Within RPBE, silicon dangling bond with two Si neighbors and one O neighbor, near the interface between Si(001) and Al2O3 (0.6 Å into the Si from interface 2, the lower (001) face of Si against Al2O3, total charge 0, reaction: Si-F + H2O → Si-OH + HF) (remark: one path at one site in one model; an end point may not be fully relaxed; not checked against measurements) is found to have a forward activation energy of 1.83 eV.
An interstitial N atom (N_i) in Ta2C (No. 164) (under 1 bar each of NH3 and H2, if no compound forms) was studied in r²SCAN+rVV10 on rescaled r²SCAN geometries (remark: not checked against measurements; beyond the dilute limit, so only a formal value), where its log₁₀ c_eq (dissolved N atoms per host atom, T = 100 °C) equals 9.5, its log₁₀ c_eq (dissolved N atoms per host atom, T = 400 °C) equals 5.6 and its log₁₀ c_eq (dissolved N atoms per host atom, T = 800 °C) equals 4.0.
Within PBEsol ΔSCF on r²SCAN+rVV10 geometries, a C atom (in C8H19N2OW; bonded to 3 H and C; one of 6 alike) of the adsorbed product of the step O-W(NtBu)2(NMe2)* + H2O → O-W(NtBu)2(OH)* + HNMe2 (earlier: W(NtBu)2(NMe2)2 binds at O-H and loses NMe2 as HNMe2) on amorphous InGaZnO4 bearing 6.9 OH groups per square nanometer (coverage 0.86 per nm²) (remark: its lab check passed, but had no case like this; one small patch, and a learned potential made the glass; the surface is metastable, as it has a lower form; the product may have lower forms) is found to have a C 1s binding energy (referenced to the vacuum level of the adsorbate-free surface, calibrated to one measured line) of 289.50 eV.
the gas-phase protolysis W((CH3)3CN)2(N(CH3)2)2 + HI → W((CH3)3CN)2(N(CH3)2)I + HN(CH3)2 was studied in ωB97M-V//ωB97X-D3(BJ) (remark: this method missed its lab check on transition metals' reaction enthalpies), where its Δ_rH(298 K) equals -68.9 kJ/mol, its ΔG of reaction at 100 °C and 1 bar equals -77.3 kJ/mol, its ΔG of reaction at 200 °C and 1 bar equals -79.7 kJ/mol, its ΔG of reaction at 300 °C and 1 bar equals -82.0 kJ/mol and its ΔG of reaction at 400 °C and 1 bar equals -84.1 kJ/mol.
a (100) slab in vacuum with 6 cation layers cleaved from bulk α-PbO2-type TiO2 (space group Pbcn) (indexed on a 4.5 × 5.5 × 4.9 Å cell, with 3 H2O taken up on each face per 27 Å² cell) was studied in PBEsol on r²SCAN+rVV10 geometries (remark: not checked against measurements; some molecules are loosely bound and turn easily; sensitive to the arrangement of H), where its absolute vacuum-level difference between the two surfaces equals 0.02 eV.
Within HSE06, an N vacancy with added H near the interface of Si3N4 on the polar faces of Al0.25Ga0.75N (1.2 Å into the amorphous Si3N4 from interface 1, the metal face, (0001), of Al0.25Ga0.75N against Si3N4) (remark: one site in one model; the passivant doesn't stay bonded at the defect; its depth differs with its charge; not checked against measurements) is found to have a detachment energy of hydrogen as a free atom, with the charge state staying at +3 of 2.86 eV, a detachment energy of hydrogen as a free atom, with the charge state staying at +2 of 3.84 eV, an E_b vs. free H atom (E_F = E_V of Al0.25Ga0.75N, positive when bound) of 3.71 eV and a BE w.r.t. free H atom (positive = bound, midgap E_F in Al0.25Ga0.75N) of 2.69 eV.
Ordered Be-for-In substitution (1 per 8 In sites) in InP (No. 216) (neutral In7BeP8 cell of symmetry F-43m, in tension along [111], other stresses relaxed) was studied in r2SCAN (remark: on a coarse k-mesh that may miss the band edges), where its energy gap E_g at the strain where the r2SCAN stress is largest (top of the filled states to bottom of the empty states, vanishing if the solute adds free electrons or holes) equals 0.00 eV.
Within LAK on r²SCAN geometries, an O atom (bonded to 3 In and 1 Zn; to 2 In and 1 Zn without the defect; 3.94 Å from the defect) at interstitial H (charge -1; as H on metal; nearest metals In at 1.9 Å, In at 2.0 Å, In at 2.9 Å, Zn at 3.1 Å and Zn at 3.4 Å) in amorphous In-Zn-O with In:Zn = 5:1 (remark: such values missed their lab check; a learned potential made the glass; usually not the lowest form at this charge) is found to have a ¹⁷O quadrupolar coupling constant C_Q of 1.01 MHz.